formula	symmetry	system	theory	result
alpha-titanium	-	-	revPBE	density of states within about 0.2 eV of the Fermi energy 1.099 states/eV per atom; mean Fermi speed 2.718 10⁵ m/s
NaLiTaVO6	R3	+2.4% biaxial strain in the (11-20) plane, other dimensions held	LDA	hole conductivity effective mass (directional harmonic mean) 2.430 m0; strain energy per atom 10.19 meV/atom; direction-averaged in-plane stress σip (positive for tension) 6.674 GPa
intermetallic PtInSn	P-4m2	-	PET-OMat-S (machine-learned potential)	formation energy per atom -0.48 eV per atom
t-hafnium(IV) oxide	-	uniaxial ε_[001] = +2%, ε⊥ = 0	PET-OMat-S (machine-learned potential)	strain energy per atom 3.569 meV/atom; uniaxial normal stress (compression negative) 4.832 GPa